Simulation summary

formula & case & theory & remark & result \\
\hline
OH-terminated amorphous InGaZnO4 (6.9 OH nm⁻²) & W atom (in C8H19N2OW; bonded to 2 N and O, and to 2 O of the surface) of the adsorbed product of the step O-W(NtBu)2(NMe2)* + H2O → O-W(NtBu)2(OH)* + HNMe2 (earlier: W(NtBu)2(NMe2)2 binds at O-H and loses NMe2 as HNMe2), coverage 0.86 per nm² & HSE06 ΔSCF on r2SCAN+rVV10 geometries & its lab check passed, but had no case like this; one small patch, and a learned potential made the glass; the surface is metastable, as it has a lower form; its calibration, in a metal, may not carry over; the product may have lower forms; less sure for a transition metal in a compound & W 4f7/2 core-level binding energy (CLBE, from the surface's pre-adsorption vacuum level, aligned to one measured peak) 39.24 eV \\
bare W(110) & surface W atom (bonded to H and 10 W, and to 2 C of the adsorbate; 0.1 Å above the adsorbate-free surface's top heavy atom) beside intact adsorbed tricarbonyl(1,3-cyclohexadiene)ruthenium, coverage 0.88 per nm² & PBEsol ΔSCF on r2SCAN+rVV10 geometries & its lab check passed, but had no case like this; partly dissociated, with a bond stretched by over 18% & binding energy of the W 4f7/2 photoemission line (zero at the Fermi level, calibrated using one measured line) 31.38 eV; W 4f7/2 CLS relative to the substrate component -0.01 eV \\
low-cristobalite SiO2 (101) facet terminated by single silanols at 4.9/nm² & W atom (in C10H24N3O3W; bonded to 3 N, and to O of the surface) of the adsorbed product of the step O-W(NtBu)2(NMe2)* + O3 → O-W(NtBu)2(NMeCH2-OOOH)* (earlier: W(NtBu)2(NMe2)2 binds at O-H and loses NMe2 as HNMe2), coverage 0.61 per nm² & r2SCAN ΔSCF on r2SCAN+rVV10 geometries & its lab check passed, but had no case like this; its calibration, in a metal, may not carry over; the product may have lower forms; less sure for a transition metal in a compound & W 4f7/2 core-level binding energy (CLBE, from the surface's pre-adsorption vacuum level, aligned to one measured peak) 39.32 eV \\